Relaxed structures from a DFT study of these cases:
- interstitial C in Rh2Si (Pnma)
- off-center C on Si's site in Rh2Si (Pnma)
- interstitial C next to a vacancy of Rh in Rh2Si (Pnma)

They can include metastable forms and reference structures, such as a clean host or a free molecule. Learned potentials proposed many of the starting structures, and made any amorphous part.

A periodic cell (CRh127Si64), relaxed in r2SCAN:
192
Lattice="0 0 -14.7212 -10.9203 -7.8517 -7.3606 -10.9203 7.8517 7.3606" pbc="T T T"
Rh -11.047 -6.862 -20.636
Si -12.44 -4.911 -19.179
Si -6.983 -4.905 -19.163
Rh -10.063 -4.901 -18.916
Rh -11.79 -6.874 -17.887
Rh -13.513 -4.911 -16.963
Rh -8.052 -4.9 -16.955
Rh -10.791 -4.914 -16.173
Si -12.139 -6.876 -15.5
Si -17.614 -2.949 -15.506
Si -12.134 -2.943 -15.5
Si -6.769 -2.92 -15.509
Rh -14.506 -2.946 -15.244
Rh -9.11 -2.943 -15.236
Rh -12.778 -4.91 -14.205
Rh -7.364 -4.896 -14.185
Rh -18.244 -0.992 -14.198
Rh -12.78 -0.981 -14.206
Rh -7.372 -0.965 -14.2
Rh -1.833 -1.022 -14.211
Si -4.161 -1.074 -13.953
Si -15.159 -0.987 -13.954
Si -9.733 -4.911 -13.938
Si -9.73 -0.976 -13.946
Rh -11.065 -6.875 -13.271
Rh -16.52 -2.961 -13.289
Rh -11.077 -2.946 -13.265
Rh -5.619 -2.886 -13.312
Rh -16.524 0.973 -13.289
Rh -11.06 0.998 -13.296
Rh -5.586 0.956 -13.294
Rh -13.79 -2.95 -12.485
Rh -8.355 -2.938 -12.481
Rh -19.246 0.984 -12.468
Rh -13.784 1 -12.507
Rh -8.325 0.986 -12.487
Rh -2.869 0.956 -12.489
Si -12.31 2.945 -11.958
Si -12.434 -4.914 -11.813
Si -7.028 -4.905 -11.797
Si -17.89 -0.969 -11.809
Si -12.423 -0.978 -11.827
Si -6.986 -0.973 -11.818
Si -1.505 -0.988 -11.825
Si -6.967 2.943 -11.823
Rh -15.519 -1 -11.582
Rh -10.053 -0.977 -11.562
Rh -4.61 -0.988 -11.561
Rh -15.539 2.939 -11.588
Rh -4.589 2.937 -11.568
Rh -9.997 2.953 -11.56
Rh -10.053 -4.915 -11.549
Rh -11.796 -6.887 -10.515
Rh -11.781 -2.954 -10.524
Rh -17.237 -2.945 -10.519
Rh -6.364 -2.928 -10.509
Rh -17.226 0.988 -10.507
Rh -11.781 1.006 -10.542
Rh -6.325 0.985 -10.527
Si -14.857 0.928 -10.35
Si -14.864 -2.953 -10.258
Si -9.406 -2.942 -10.258
Si -20.337 0.984 -10.26
Si -9.406 0.986 -10.261
Si -3.953 0.978 -10.265
Rh -13.567 2.991 -9.698
Rh -13.508 -4.918 -9.589
Rh -8.065 -4.907 -9.577
Rh -18.958 -0.972 -9.594
Rh -13.496 -1.002 -9.621
Rh -8.056 -0.965 -9.589
Rh -2.592 -0.979 -9.607
Rh -8.035 2.946 -9.584
Rh -10.783 -4.908 -8.796
Rh -16.219 -0.966 -8.796
Rh -10.771 -1.005 -8.816
Rh -5.323 -0.975 -8.8
Rh -10.762 2.943 -8.811
Rh -5.314 2.945 -8.801
Rh -16.24 3.016 -8.67
Si -17.635 0.993 -8.152
Si -12.132 -6.873 -8.125
Si -17.579 -2.943 -8.141
Si -12.146 -2.944 -8.133
Si -6.689 -2.94 -8.133
Si -12.012 0.945 -8.139
Si -6.69 0.985 -8.143
Si -12.049 4.952 -8.144
Rh -14.438 0.984 -7.958
C -14.41 3.015 -8.001
Rh -14.515 -2.943 -7.875
Rh -9.058 -2.944 -7.867
Rh -19.997 0.981 -7.877
Rh -9.074 0.975 -7.867
Rh -3.591 0.983 -7.88
Rh -9.079 4.91 -7.868
Rh -12.773 2.998 -6.904
Rh -12.788 -4.911 -6.835
Rh -7.339 -4.904 -6.82
Rh -18.231 -0.974 -6.847
Rh -12.788 -0.963 -6.84
Rh -7.327 -0.975 -6.838
Rh -1.862 -0.981 -6.835
Rh -7.326 2.942 -6.841
Si -9.709 -4.902 -6.576
Si -15.159 -0.966 -6.578
Si -9.7 -0.981 -6.571
Si -4.239 -0.977 -6.582
Si -9.686 2.947 -6.568
Si -4.232 2.945 -6.58
Si -9.693 6.872 -6.571
Si -15.241 3.044 -6.304
Rh -16.505 1.013 -5.951
Rh -16.514 -2.946 -5.923
Rh -11.064 -2.934 -5.915
Rh -5.601 -2.931 -5.923
Rh -11.068 1.006 -5.903
Rh -5.597 0.985 -5.924
Rh -11.064 4.897 -5.892
Rh -13.795 -2.936 -5.12
Rh -8.318 -2.938 -5.098
Rh -19.256 0.972 -5.124
Rh -13.811 1.032 -5.112
Rh -8.326 0.977 -5.114
Rh -2.864 0.983 -5.122
Rh -13.855 4.892 -5.132
Rh -8.323 4.905 -5.114
Si -17.899 -0.981 -4.455
Si -12.433 -0.97 -4.465
Si -6.953 -0.989 -4.451
Si -6.956 2.933 -4.453
Si -12.424 2.957 -4.463
Si -1.533 -0.992 -4.433
Rh -15.528 -0.966 -4.208
Rh -10.056 -0.977 -4.193
Rh -4.573 -0.963 -4.198
Rh -10.045 2.948 -4.187
Rh -4.583 2.936 -4.193
Rh -10.048 6.868 -4.191
Rh -15.578 2.955 -4.068
Rh -17.243 -2.948 -3.168
Rh -11.796 -2.942 -3.164
Rh -11.786 0.988 -3.168
Rh -6.314 0.975 -3.155
Rh -11.785 4.913 -3.176
Rh -6.286 -2.946 -3.142
Rh -17.276 0.975 -3.149
Si -14.874 -2.941 -2.907
Si -9.426 -2.94 -2.903
Si -20.334 0.972 -2.898
Si -14.888 0.973 -2.89
Si -9.408 0.982 -2.899
Si -3.934 0.964 -2.888
Si -14.89 4.929 -2.885
Si -9.404 4.91 -2.896
Rh -13.516 -0.978 -2.251
Rh -2.618 -1.085 -2.181
Rh -18.975 -0.994 -2.23
Rh -8.041 -0.992 -2.234
Rh -8.035 2.942 -2.239
Rh -13.504 2.952 -2.243
Rh -10.789 -0.969 -1.451
Rh -10.764 2.955 -1.456
Rh -5.287 -1.061 -1.363
Rh -16.245 -0.988 -1.442
Rh -16.263 2.947 -1.401
Rh -5.305 2.926 -1.437
Rh -10.779 6.864 -1.44
Si -17.608 0.978 -0.771
Si -12.146 0.98 -0.796
Si -6.662 0.955 -0.785
Si -12.148 4.918 -0.797
Rh -3.577 0.941 -0.519
Rh -19.975 0.984 -0.509
Rh -14.518 0.977 -0.525
Rh -9.052 0.99 -0.526
Rh -14.52 4.913 -0.52
Rh -9.034 4.91 -0.523
Rh -12.788 2.947 0.459
Rh -7.305 2.937 0.514
Si -15.155 2.943 0.787
Si -9.678 2.949 0.765
Si -4.239 2.929 0.772
Si -9.686 6.87 0.781
Rh -11.056 4.896 1.421
Rh -13.78 4.886 2.212
Rh -8.32 4.919 2.226
Rh -10.062 6.866 3.158
Rh -11.788 4.885 4.188
Si -14.847 4.946 4.391
Si -9.401 4.912 4.459
Rh -10.769 6.893 5.909

A periodic cell (CRh127Si64), relaxed in r2SCAN:
192
Lattice="0 0 -14.7212 -10.9203 -7.8517 -7.3606 -10.9203 7.8517 7.3606" pbc="T T T"
Rh -11.033 -6.822 -20.641
Si -12.418 -4.905 -19.181
Si -6.979 -4.907 -19.178
Rh -10.038 -4.901 -18.903
Rh -11.78 -6.867 -17.884
Rh -13.512 -4.91 -16.965
Rh -8.048 -4.903 -16.936
Rh -10.79 -4.912 -16.157
Si -12.147 -6.868 -15.503
Si -17.612 -2.944 -15.502
Si -12.143 -2.944 -15.496
Si -6.737 -2.944 -15.505
Rh -14.515 -2.944 -15.24
Rh -9.088 -2.944 -15.226
Rh -12.79 -4.908 -14.199
Rh -7.359 -4.916 -14.189
Rh -18.245 -0.985 -14.199
Rh -12.79 -0.981 -14.199
Rh -7.359 -0.973 -14.189
Rh -1.799 -0.959 -14.175
Si -9.721 -4.914 -13.937
Si -15.164 -0.986 -13.939
Si -9.721 -0.975 -13.937
Si -4.145 -1.035 -13.938
Rh -5.516 -2.944 -13.422
Rh -11.067 -6.88 -13.28
Rh -16.523 -2.944 -13.278
Rh -11.073 -2.944 -13.269
Rh -16.52 0.973 -13.283
Rh -11.067 0.991 -13.28
Rh -5.591 0.969 -13.289
Rh -13.797 -2.944 -12.476
Rh -8.329 -2.944 -12.478
Rh -19.248 0.988 -12.485
Rh -13.798 0.979 -12.472
Rh -8.341 1 -12.478
Rh -2.866 0.985 -12.474
Si -12.429 2.925 -11.857
Si -12.43 -4.907 -11.817
Si -6.97 -4.91 -11.827
Si -17.893 -0.974 -11.813
Si -12.43 -0.982 -11.817
Si -6.97 -0.979 -11.827
Si -1.513 -0.982 -11.807
Si -6.967 2.946 -11.825
Rh -10.051 -4.911 -11.557
Rh -15.522 -0.983 -11.553
Rh -10.051 -0.977 -11.557
Rh -4.598 -0.988 -11.578
Rh -15.522 2.932 -11.552
Rh -4.597 2.945 -11.56
Rh -10.065 2.966 -11.548
Rh -11.781 -6.863 -10.519
Rh -17.249 -2.944 -10.513
Rh -11.782 -2.944 -10.521
Rh -6.314 -2.944 -10.549
Rh -17.267 0.984 -10.514
Rh -11.781 0.974 -10.519
Rh -6.327 0.98 -10.531
Si -14.875 -2.944 -10.256
Si -9.407 -2.944 -10.266
Si -20.324 0.983 -10.256
Si -9.406 0.987 -10.262
Si -3.958 0.977 -10.267
Si -14.909 0.964 -10.246
Rh -13.512 -4.905 -9.596
Rh -8.044 -4.9 -9.606
Rh -18.972 -0.984 -9.591
Rh -13.512 -0.983 -9.596
Rh -8.044 -0.988 -9.606
Rh -2.596 -0.977 -9.607
Rh -13.489 2.894 -9.586
Rh -8.045 2.947 -9.599
C -13.484 4.907 -9.251
Rh -10.773 -4.904 -8.799
Rh -16.239 -0.97 -8.796
Rh -10.773 -0.985 -8.799
Rh -5.321 -0.973 -8.818
Rh -10.766 2.948 -8.793
Rh -5.322 2.949 -8.804
Rh -16.212 2.984 -8.711
Si -6.671 -2.944 -8.164
Si -12.139 -6.86 -8.143
Si -17.601 -2.944 -8.136
Si -12.141 -2.944 -8.139
Si -17.592 1.003 -8.136
Si -12.139 0.971 -8.143
Si -6.672 0.985 -8.141
Si -12.119 4.907 -7.998
Rh -14.521 -2.944 -7.876
Rh -9.046 -2.944 -7.881
Rh -19.98 0.974 -7.876
Rh -14.51 0.992 -7.868
Rh -9.041 0.978 -7.883
Rh -3.602 0.988 -7.882
Rh -9.069 4.907 -7.86
Rh -1.882 -0.98 -6.862
Rh -12.785 -4.901 -6.842
Rh -7.313 -4.904 -6.85
Rh -18.241 -0.977 -6.845
Rh -12.785 -0.988 -6.842
Rh -7.313 -0.985 -6.85
Rh -12.719 2.922 -6.814
Rh -7.324 2.948 -6.839
Si -9.685 -4.897 -6.579
Si -15.157 -0.977 -6.578
Si -9.685 -0.991 -6.579
Si -4.256 -0.98 -6.584
Si -9.692 2.932 -6.571
Si -4.244 2.949 -6.579
Si -15.066 2.998 -6.578
Si -9.692 6.883 -6.571
Rh -16.523 -2.944 -5.919
Rh -11.056 -2.944 -5.914
Rh -5.605 -2.944 -5.921
Rh -11.033 0.933 -5.92
Rh -16.511 0.994 -5.928
Rh -5.6 0.99 -5.922
Rh -11.052 4.907 -5.867
Rh -13.809 4.907 -5.188
Rh -13.791 -2.944 -5.117
Rh -8.325 -2.944 -5.129
Rh -19.261 0.963 -5.118
Rh -13.787 0.978 -5.113
Rh -8.328 0.975 -5.124
Rh -2.878 0.984 -5.112
Rh -8.327 4.907 -5.109
Si -17.887 -0.983 -4.465
Si -12.418 -0.984 -4.46
Si -6.979 -0.982 -4.456
Si -1.509 -0.962 -4.496
Si -6.973 2.937 -4.452
Si -12.434 2.945 -4.447
Rh -15.518 -0.983 -4.2
Rh -10.038 -0.988 -4.181
Rh -4.602 -0.969 -4.191
Rh -10.053 2.938 -4.192
Rh -4.601 2.946 -4.193
Rh -15.518 2.951 -4.217
Rh -10.053 6.877 -4.192
Rh -17.247 -2.944 -3.167
Rh -11.785 -2.944 -3.159
Rh -17.248 0.982 -3.171
Rh -11.78 0.978 -3.163
Rh -6.346 0.979 -3.153
Rh -11.795 4.907 -3.168
Rh -6.356 -2.944 -3.143
Si -14.872 -2.944 -2.9
Si -9.406 -2.944 -2.896
Si -20.326 0.976 -2.902
Si -14.878 0.986 -2.906
Si -9.404 0.98 -2.895
Si -3.989 0.999 -2.885
Si -14.852 4.907 -2.941
Si -9.417 4.907 -2.896
Rh -18.966 -0.984 -2.239
Rh -13.512 -0.979 -2.243
Rh -8.048 -0.986 -2.215
Rh -2.569 -0.931 -2.226
Rh -13.516 2.94 -2.247
Rh -8.052 2.947 -2.231
Rh -16.241 2.936 -1.457
Rh -16.243 -0.986 -1.444
Rh -10.79 -0.976 -1.436
Rh -5.292 -1.021 -1.351
Rh -10.784 2.949 -1.441
Rh -5.318 2.933 -1.435
Rh -10.784 6.866 -1.441
Si -17.592 0.977 -0.781
Si -12.147 0.98 -0.782
Si -6.672 0.96 -0.775
Si -12.158 4.907 -0.785
Rh -19.962 0.985 -0.523
Rh -14.522 0.975 -0.521
Rh -9.06 0.989 -0.515
Rh -3.59 0.971 -0.508
Rh -14.538 4.907 -0.548
Rh -9.056 4.907 -0.514
Rh -12.802 2.943 0.499
Rh -7.321 2.939 0.516
Si -15.177 2.942 0.777
Si -9.697 2.946 0.786
Si -4.237 2.94 0.783
Si -9.697 6.868 0.786
Rh -11.072 4.907 1.434
Rh -13.815 4.907 2.185
Rh -8.338 4.907 2.237
Rh -10.065 6.849 3.174
Rh -11.843 4.907 4.177
Si -14.975 4.907 4.353
Si -9.403 4.907 4.48
Rh -10.766 6.867 5.929
